Computed values

CrMgO6Te [P312, No. 149] by DFT (PBEsol) → density of states within about 0.2 eV of the Fermi energy 0.452 states/eV per atom, spin polarization ratio near the Fermi energy 100 %, Hill-averaged shear modulus G_H 64.12 GPa, E_VRH 165.0 GPa, elastic tensor component C11 279.7 GPa, elastic tensor component C12 137.2 GPa
NbCo3Al2 [P4/mmm], at 20 GPa by HSEsol → wavenumber of the lowest-lying optical phonon at the Brillouin zone centre (negative if imaginary) 160.3 cm⁻¹
Ge7Pb [P-4m2, No. 115] by HSE12 → density of states within about 0.2 eV of the Fermi energy 0.008 states/eV per atom, Hill-averaged shear modulus G_H 47.25 GPa, E_VRH 114.2 GPa, elastic tensor component C11 135.4 GPa, elastic tensor component C12 18.80 GPa, elastic tensor component C13 41.28 GPa
Ga2AlNSb2 [Imm2] by DFT (PBEsol) → ΔE_f -0.14 eV per atom
Be5Hf [P6/mmm, No. 191] by DFT (PBEsol) → ΔE_f -0.23 eV per atom
Ga2MgTe4 [I-4, No. 82] by DFT (r2SCAN) → ΔE_f -0.60 eV per atom
Ba3Hf2O7 [I4/mmm, No. 139], -1.5% biaxial strain in the (100) plane by DFT (r2SCAN) → average volume per atom 15.5 Å³/atom
CuAu2In [P4/mmm] by DFT-LDA → density of states within about 0.2 eV of the Fermi energy 0.290 states/eV per atom, Fermi-surface average of v_F 11.36 10⁵ m/s